- Cs2UO4 (I4/mmm), +1.5% biaxial strain in the (001) plane: r²SCAN+D3(BJ) (remark: without LO-TO splitting) highest zone-center phonon 683 cm-1
- orthorhombic TiHfN2 (Pmmn, orthorhombic), keeping the HfZrN2 lattice: AM05 density of states within about 0.2 eV of the Fermi level 0.396 states/eV per atom
- W2MoCo3 (Pmm2), -1.2% biaxial strain in the (010) plane: HSE06 calculated band gap 0.00 eV
- rhombohedral Al4RhRu2 (R-3m, rhombohedral): r2SCAN density 6.686 g/cm³, mean distance to the nearest neighbour 2.507 Å, lattice constant a 4.200 Å, lattice constant c 20.14 Å, mean distance from the Ru site to its 11 nearest neighbours 2.661 Å
- orthorhombic CrNbHf4N6 (Amm2, orthorhombic): HSE06 formation energy -1.44 eV/atom
- trigonal NbBaAs2O8 (P-3m1, trigonal): r2SCAN density of states within about 0.4 eV of the Fermi level 0.303 states/eV per atom
- cubic NbSrF6 (Fm-3m, cubic): r2SCAN calculated band gap 0.00 eV
- trigonal Sn2BO3Br (P321, trigonal), keeping the Pb2BO3Br lattice: AM05 bulk modulus 23 GPa
- rhombohedral GaIn4PSb4 (R3m, rhombohedral): LAK density of states within about 0.2 eV of the Fermi level 0.061 states/eV per atom
- tetragonal Pb4SeSTe2 (I-4, tetragonal): HSE06 calculated smallest direct gap 1.056 eV
- rhombohedral Cd3Sn2Se3Te2 (R-3m, rhombohedral): r2SCAN formation energy -0.45 eV/atom
- trigonal W2SSeTe2 (P3m1, trigonal): N12-SX (remark: doubtful) calculated band gap 0.63 eV